Within r²SCAN+rVV10, a-SnGaZnO$_x$ (Sn:Ga:Zn = 63:22:15) (remark: a learned potential made the glass) is found to have a site-averaged Ga Born charge of 3.09 e, a site-averaged O Born charge of -2.06 e, a site-averaged Sn Born charge of 4.08 e and a site-averaged Zn Born charge of 2.26 e.